{"formula": "tetragonal AlBIn2N4", "sg": "I-4, #82", "case": "+2% [110] uniaxial strain, lateral dimensions fixed", "xc": "HSE06", "calculated band gap [eV]": 2.42}
{"formula": "orthorhombic Al3AsInSb3", "sg": "Amm2, #38", "xc": "PBEsol", "volume [Å³ per atom]": 28.8}
{"formula": "tetragonal HfVW", "sg": "P4/nmm, #129", "xc": "PBEsol+DMFT", "largest lasting moment of a d shell in the paramagnet [μB]": 0.237, "largest instantaneous moment of a d shell [μB]": 1.835, "mass enhancement of the quasiparticles": 1.103}
{"formula": "tetragonal BeCl4Cu2", "sg": "I-42m, #121", "xc": "HSE03", "calculated band gap [eV]": 3.70}
{"formula": "monoclinic I6LiMg2Na", "sg": "Cm, #8", "xc": "r²SCAN", "mean distance from the Mg site to its 4 nearest neighbours [Å]": 2.752}
{"formula": "monoclinic BiK2S4Y", "sg": "P2/m, #10", "xc": "r²SCAN", "static dielectric constant": 20.9}
{"formula": "C11b AlCr2", "sg": "I4/mmm, #139", "case": "-0.8% (110) biaxial strain", "xc": "r²SCAN", "density of states within about 0.2 eV of the Fermi level [states/eV per atom]": 0.782, "mean Fermi velocity [10⁵ m/s]": 2.990, "energy relative to the unstrained cell [meV/atom]": 2.032, "mean in-plane stress, positive in tension [GPa]": -3.264}
{"formula": "monoclinic Ga5InSSe5", "sg": "Cm, #8", "xc": "PET-OMAD-S+D3(BJ) (machine-learned potential)", "lowest optical phonon at the zone centre (negative if imaginary) [cm⁻¹]": 48.82}
{"formula": "tetragonal PtRh3", "sg": "P4/mmm, #123", "xc": "PBEsol", "resistivity from phonons at 300 K (in the basal plane) [μΩ cm]": 5.882, "resistivity from phonons at 300 K (along c) [μΩ cm]": 7.030, "electron-phonon coupling constant λ": 0.357, "electrons' mean free path at 300 K [nm]": 7.302}
{"formula": "NbTa3", "sg": "P42/mmc", "xc": "vdW-DF3-opt2", "volume [Å³ per atom]": 18.2}
{"formula": "cubic HK3S", "sg": "Pm-3m, #221", "xc": "LDA", "bulk modulus [GPa]": 24}
{"formula": "tetragonal GdNbO4", "sg": "I4_1/amd, #141", "case": "constrained to the GdVO4 lattice", "xc": "r²SCAN", "largest spin moment on one atom [μB]": 6.906}